Compound	Theory	Remark	Segregation energy from the same defect in bulk NiAl (negative if bound) [eV]
Σ3 (111)[1-10] symmetric tilt grain-boundary diffusion of the substitutional Ti–vacancy pair, vacancy on Ni sites, in CsCl-type NiAl	RPBE	not checked against measurements; the defect's lowest form includes an antisite, and might come apart	-1.06